{"formula": "unsupported 6-cation-layer ZrO₂ (100) slab cleaved from the antipolar Pbca phase", "case": "planes indexed in a 10.1 Å × 5.3 Å × 5.1 Å cell, 3 O → 2 N exchanges at a coverage of 1 per 27 Å² cell on each face", "xc": "r2SCAN on r2SCAN+rVV10 geometries", "remark": "not checked against measurements", "surface energy (mean of both faces, relative to the crystal and free NH3 and H2O at 0 K) [J/m2]": 4.85, "relative energy ΔE with the bulk m-phase (P21/c) and isolated NH₃ and H₂O at 0 K as reference states [meV per cation]": 1390.3, "energy of the uncleaved crystal above the bulk monoclinic phase (space group P21/c) [meV per cation]": 39.8, "energy to replace 3 O of the bare film with 2 N, using NH₃ and producing H₂O (negative if favored) [eV]": 4.966, "absolute vacuum-level difference between the two surfaces [eV]": 0.00}
{"formula": "free-standing (101) slab of polar orthorhombic (Pca21) HfO₂ with 6 cation layers", "case": "polarization along c, 1 OH⁻ adsorbed on the positive surface and 1 H⁺ on the negative surface per 36 Å² cell", "xc": "r2SCAN on r2SCAN+rVV10 geometries", "remark": "not checked against measurements", "surface energy (mean of both faces, relative to the crystal and free H2O at 0 K) [J/m2]": 1.34, "E_rel w.r.t. monoclinic P21/c bulk and H₂O(g) at 0 K [meV per cation]": 568.0, "energy of the uncleaved crystal above the bulk monoclinic phase (space group P21/c) [meV per cation]": 61.7, "ΔE_rxn per pair of charges added to the faces (clean-slab reference, H₂O consumed, exothermic if negative) [eV]": -3.390}
{"formula": "freestanding anatase (I41/amd) TiO₂ (112) slab with 6 cation layers", "case": "1 H₂O(ads) per side per cell, cell area 29 Å²", "xc": "one-shot HSE06 on r2SCAN+rVV10 orbitals and geometries", "remark": "the same calculation in r2SCAN+rVV10 missed its lab check", "surface energy (mean of both faces, relative to the crystal and free H2O at 0 K) [J/m2]": 0.28, "adsorption energy per H₂O relative to the bare film (negative if favorable) [eV]": -1.048}
{"formula": "free-standing wurtzite (P6_3mc) GaN(0001) slab with 6 cation layers", "case": "(2×2) cell, OH⁻(ads) on the (+) face, H⁺(ads) on the (−) face, 3 of each per 35 Å²", "xc": "one-shot HSE06 on r2SCAN+rVV10 orbitals and geometries", "remark": "not checked against measurements", "surface energy (mean of both faces, relative to the crystal and free H2O at 0 K) [J/m2]": 0.23, "energy above the bulk hexagonal wurtzite phase (P63mc) plus free H₂O at 0 K [meV per cation]": 42.4}